DFT results

OSZn$_{2}$ [Cm, no. 8]
functional: DFT (PBEsol)
CBM effective mass: 0.16 mₑ

CaCdCo$_{4}$O$_{8}$ [F$\bar{4}$3m, no. 216]
functional: DFT (PBE)
V/N: 10.8 Å³ per atom

Al$_{2}$As$_{2}$In$_{2}$PSb [Pmm2, no. 25]
functional: PET-OMAD-S (machine-learned potential)
formation enthalpy: -0.25 eV per atom

CrTiCN [R3m]
functional: DFT (PBE)
net magnetic moment μ: 0.45 μB/atom